Calculated properties

Formula; Space group; System; Functional; Atomic volume [Å3/atom]
GaTl2InSe4; P2/m, No. 10; -; PBEsol; 24.9
Ta3Hf; Cmmm, No. 65; +1.5% axial strain in the [001] direction; CHGNet 0.3.0 (machine-learned potential); 19.3